DFT results

| formula | symmetry | system | theory | remark | result |
|---|---|---|---|---|---|
| Cs<sub>3</sub>YAs<sub>2</sub>O<sub>6</sub> | P-3m1 | - | HSE06 | - | calculated E<sub>g</sub>^dir 4.36 eV |
| Sr<sub>2</sub>ScIrSb<sub>2</sub> | P-4m2 | - | r2SCAN+rVV10 | - | net spin moment 0.00 Bohr magnetons per atom |
| BaAl<sub>2</sub>(331) | Fd-3m | - | PBE | - | surface energy γ 0.61 J/m² |
| lithium chlorate(001) | C2/m | - | r2SCAN+rVV10 | - | semilocal ionization energy 7.12 eV; electron affinity at the semilocal level 1.17 eV |
| TiPtSi | Pnma | (210) surface | r2SCAN | - | molecular H<sub>2</sub> adsorption energy (DFT, r2SCAN) -0.36 eV |
| LiPbIO<sub>6</sub> | P312 | - | HSE06 | - | calculated E<sub>g</sub>^dir 3.29 eV |
| CsLi<sub>4</sub>Pt<sub>8</sub> | P-6m2 | - | PBE | - | atomic volume 20.8 A^3/atom |
| O-bridged dimer structure H<sub>3</sub>C-Si-O-Si-OH | - | - | Quantum ESPRESSO (PBE, equivalent core) | - | left-atom Si 2p core level shift 1.29 eV; Si 2p core-level shift of the right atom 1.82 eV |
| Bi2AcO4I | P4/mmm | - | HSE06 | - | calculated E<sub>g</sub>^dir 2.36 eV |
| CsPt2Au | C2/m | - | r2SCAN | - | net spin moment 0.00 Bohr magnetons per atom |
| RaNi<sub>12</sub>B<sub>6</sub>(111) | Cmcm | without spin polarization | r2SCAN | - | surface energy γ 1.96 J/m² |
| BaRh<sub>2</sub> | P6<sub>3</sub>/mmc | - | r2SCAN | - | formation energy per atom -0.13 eV atom⁻¹ |
| aluminum-doped 4H-SiC with a doping concentration of 10^20 cm⁻³, annealed at 1200 °C after growth at 2200 °C, an anion share of 1 and a hydrogen pressure of 10^−1 bar | - | - | VASP (PBEsol) | hydrogen from H2 or its compound with the anion, whichever gives it the lower chemical potential; in holes, at the solubility limit | base-10 logarithm of the doping limit per cm³ 20.70 |
| ZrO2: monoclinic ZrO2 with 1 C and 1 Y added, and 1 Zr removed, in charge state −1, structure 2128f7 | - | - | Our DFT code (PBEsol) | - | E − E<sub>start</sub> -0.07 eV |
| Cu2 Ge1 S4 Ti1 | Cm | - | r2SCAN | - | net spin moment 0.00 Bohr magnetons per atom |
| Rh<sub>2</sub>VSn | Fm-3m | - | r2SCAN | - | density ρ 10.11 g/cm3; decomposition energy ΔE<sub>d</sub> (compound minus competing phases) 48 meV atom⁻¹; cohesive energy 5.14 eV atom⁻¹; electronic density of states at the Fermi level N(E<sub>F</sub>) 0.40 per eV per atom |